First-principles data

Q: What does optB88-vdW//rev-vdW-DF2 give for Al(N(CH3)2)3 adsorbed on Al-terminated RuAl(100) precovered with 5.0 Cl per nm² (1.61 nm² cell) (remark: the same calculation in rev-vdW-DF2 missed its lab check on clean surfaces; it binds differently on the clean surface)?
A: The adsorption energy difference from the bare surface (positive if weaker) is -0.58 eV.

Task: estimate the hybrid DFT (HSE06) result for V_Al near the Si<sub>3</sub>N<sub>4</sub>/Al<sub>0.25</sub>Ga<sub>0.75</sub>N interface on the polar faces of Al<sub>0.25</sub>Ga<sub>0.75</sub>N (3.2 Å into the Al0.25Ga0.75N from interface 1, the metal face, (0001), of Al0.25Ga0.75N against Si3N4, at a site bonded to 4 N) (remark: one site in one model; the defect moves or rebonds away from this site; this method missed its lab check).
Answer: optical (vertical) defect level for charge -1 → -2, referenced to the valence band edge of Al<sub>0.25</sub>Ga<sub>0.75</sub>N 2.50 eV, reorganisation energy released in charge state -2 after vertical charge transition from -1 0.67 eV and configuration-coordinate difference ΔQ between the -1 and -2 charge states 3.3 amu^½ Å

Task: estimate the harmonic transition-state theory on r2SCAN+rVV10//rev-vdW-DF2 result for the reaction SiH2Cl2* → SiHCl2* + H* on Si-terminated CoSi2(111) precovered with 3.6 CO per nm² (1.12 nm² cell) (remark: the same calculation in rev-vdW-DF2 missed its lab check on clean surfaces' barriers).
Answer: log10 of the forward rate constant in s⁻¹ at 200 °C 4.8, log10 of the forward rate constant in s⁻¹ at 300 °C 6.0, log10 of the forward rate constant in s⁻¹ at 400 °C 6.9, log10 of the reverse rate constant in s⁻¹ at 300 °C, per site at unit coverages 1.9 and log10(reaction probability per collision from the gas) at 300 °C, site blocking by the layer ignored -6.0

Q: What does DFT (PBEsol) give for moly disilicide (P6<sub>2</sub>22) (C40 structure, in tension along [2-1-10], other stresses relaxed) (remark: treated as a metal, though r2SCAN gives it a small gap)?
A: The σ<sub>true</sub> at 15% tensile strain is 30.8 GPa, the σ<sub>true</sub> at 17.5% tensile strain is 31.3 GPa, the σ<sub>true</sub> at 20% tensile strain is 31.0 GPa and the σ<sub>true</sub> at 22.5% tensile strain is 29.9 GPa.

Q: What does HSE06 on r2SCAN+rVV10 geometries give for t-Hf<sub>0.5</sub>Zr<sub>0.5</sub>O<sub>2</sub> (P42/nmc) (clamped to the polar phase's (101) plane at -3% biaxial strain, in its own lowest orientation, one quasi-random Hf16Zr16O64 cell) (remark: the same calculation in r2SCAN+rVV10 missed its lab check)?
A: The ΔE relative to the polar Pca2_1 film is 41.5 meV per formula unit.

Q: What does DFT (r2SCAN) give for interstitial F in amorphous InGaZnO4 of low density (5.24 g/cm³) (at a site where it rests at charge -1 as a fluoride ion, with F bonded to Zn at 1.96 Å, Zn at 2.01 Å, Fermi level at the conduction band minimum, against ½F2) (remark: a learned potential made the glass; not checked against measurements; one site in one model)?
A: The energy of formation for charge state -1 is -3.52 eV.

Q: What does DFT (PBEsol) give for one adsorbed iron atom at a step with a triangular microfacet (B type) on the (111) surface of copper?
A: The total-energy difference, adatom at the base of the step minus adatom on the terrace is -0.874 eV.

Q: What does RPBE ΔSCF on r2SCAN+rVV10 geometries give for a Cl atom (bonded to 3 Ti of the surface) of the adsorbed product of the step WCl5 → WCl4* + Cl* on bare Ti(0001) (coverage 0.84 per nm²) (remark: its lab check passed, but had no case like this; the product may have lower forms)?
A: The BE(Cl 2p3/2) relative to the Fermi edge with single-line experimental calibration is 199.66 eV.

Task: estimate the PBEsol on HSE06 geometries result for F on O's site next to Mg on Ti's site in anatase TiO2 (I41/amd) (charge 0, spin 1/2, about C2v symmetry, nucleus: Ti with 6 O at 1.84 to 2.07 Å, 2.07 Å from the atom with the most spin, mean of 2 alike) (remark: this charge is never the stable one).
Answer: isotropic hyperfine parameter a for ⁴⁷Ti 2.67 MHz, A<sub>dip</sub>(⁴⁷Ti) (A∥ = A<sub>iso</sub> + 2A_dip) -0.14 MHz, ⁴⁷Ti quadrupolar coupling constant 14.0 MHz and integrated spin magnetization in the atom's Voronoi volume -0.022 electrons

Task: estimate the CCSD(T)//ωB97X-D3(BJ) result for the gas-phase ion-pair formation e⁻ + ZrF3(NMe2) → ZrF2(NMe2)⁺ + F⁻ + e⁻ (remark: not checked against measurements).
Answer: thermochemical onset at 0 K 10.02 eV

Q: What does PBEsol ΔSCF on r2SCAN+rVV10 geometries give for a surface Zr atom (bonded to 6 O; 1.4 Å below the adsorbate-free surface's top heavy atom) beside intact adsorbed acetone on hydroxylated m-ZrO<sub>2</sub>(-111) slab with 4.5 bridge-bonded OH per nm² of surface (coverage 0.75 per nm²) (remark: its lab check passed, but had no case like this; its calibration, in a metal, may not carry over; a bond of the surface opens; less sure for a transition metal in a compound)?
A: The Zr 3d5/2 binding energy (referenced to the vacuum level of the adsorbate-free surface, calibrated to one measured line) is 186.14 eV.

Task: estimate the LAK with a full core hole on r2SCAN geometries result for an O atom (neighbours Ga at 1.87 Å (which has 4 O), In at 2.08 Å (5 O), In at 2.11 Å (5 O)) in amorphous In-Ga oxide (In:Ga = 1:2) (defect-free, quenched sample 8, 1 eV broadening, energy scale calibrated to ZnO's measured peak) (remark: not checked against measurements; a learned potential made the glass).
Answer: cross section at the 1st of 5 maxima in the O K-edge NEXAFS spectrum 0.92 Mb, oxygen K-edge photoabsorption cross section at peak 2 of 5 1.02 Mb, σ<sub>abs</sub> at the 3rd of 5 O K-edge peaks 0.78 Mb, maximum cross-section of the 4th of 5 peaks in the O K-edge absorption spectrum 0.60 Mb and maximum cross-section of the 5th of 5 peaks in the O K-edge absorption spectrum 0.35 Mb

Task: estimate the DFT (PBEsol) result for monoclinic (P21/c) HfO2 with Sc on 12.5% of the cation sites and Mo on 6.25% of the cation sites (stress-free, one quasi-random Hf26Sc4Mo2O64 cell).
Answer: average low-frequency dielectric constant at constant strain 20.0, smallest principal component of the clamped static dielectric tensor 16.1, median principal value of the static relative permittivity tensor, constant strain 20.7 and largest principal low-frequency dielectric constant, clamped (fixed strain) 23.3

Q: What does r2SCAN ΔSCF on r2SCAN+rVV10 geometries give for a surface O atom (bonded to 2 Hf, and to Al of the adsorbate; level with the adsorbate-free surface's top heavy atom) beside intact adsorbed AlMe3 on bare, unpassivated (-111) surface of the monoclinic polymorph of HfO<sub>2</sub> (coverage 0.76 per nm²) (remark: its lab check passed, but had no case like this)?
A: The O 1s binding energy (referenced to the vacuum level of the adsorbate-free surface, calibrated to one measured line) is 535.12 eV, the O 1s CLS relative to the substrate component is -0.36 eV, the initial-state term of ΔE<sub>B</sub>(O 1s) relative to the substrate line is -0.79 eV and the final-state relaxation term in BE(O 1s) − BE(substrate O 1s) is 0.43 eV.

Q: What does DFT (r2SCAN) give for an O atom (bonded to 3 In and 1 Zn; 3.01 Å from the defect) at an O vacancy (charge +2; the missing O was bonded to 2 In and 1 Zn; nearest metals Zn at 2.1 Å, In at 2.5 Å, In at 2.5 Å, Zn at 2.6 Å and In at 3.4 Å) in amorphous In-Zn-O with In:Zn = 5:1 (remark: such values missed their lab check; a learned potential made the glass)?
A: The C_Q (e²qQ/h) of ¹⁷O is 2.99 MHz and the quadrupolar asymmetry is 0.46.

Task: estimate the PBEsol on HSE06 geometries result for Ge at the Mg position in rock-salt magnesia (charge +1, spin 1/2, about Oh symmetry) (remark: this charge is never the stable one).
Answer: total germanium spin population 0.32 electrons, total magnesium spin population 0.07 electrons and total oxygen spin population 0.60 electrons